At the LAK level, Ba3HfO9Ti2 in Pmm2 ((001) in-plane biaxial strain of +0.8%) (remark: doubtful) shows a harmonic average of the effective mass of holes over crystal directions of 1.328 m_e.
At the rSCAN level, GeS3SeSn in P1 ((001) in-plane biaxial strain of -1.5%) (remark: doubtful) shows a harmonic average of the effective mass of holes over crystal directions of 0.962 m_e.
According to PBE, Ga3O6Sc in P-3m1 (using the ScIn3O6 cell parameters) (remark: doubtful) has a harmonic average of the effective mass of holes over crystal directions of 1.874 m_e.
According to PBEsol, AlAsGa3P3 in Cm ((010) in-plane biaxial strain of +3%) has a harmonic average of the effective mass of holes over crystal directions of 0.172 m_e, a strain energy per atom of 19.22 meV atom⁻¹ and an average in-plane stress (tensile positive) of 4.873 GPa.
According to PBEsol, TaNbO5 in Pm (remark: doubtful) has a harmonic average of the effective mass of holes over crystal directions of 1.918 m_e.
At the PBE level, GaInO3 in P63/mmc ((0001) in-plane biaxial strain of -1.6%) shows a harmonic average of the effective mass of holes over crystal directions of 1.637 m_e, a strain energy per atom of 5.836 meV atom⁻¹ and an average in-plane stress (tensile positive) of -4.941 GPa.
At the PBE level, BaHfO6SnSr in Pmmm (-0.8% [010] uniaxial strain) (remark: doubtful) shows a harmonic average of the effective mass of holes over crystal directions of 1.195 m_e.
According to MS2, AlN in F-43m (at 3 GPa) (remark: doubtful) has a harmonic average of the effective mass of holes over crystal directions of 0.675 m_e.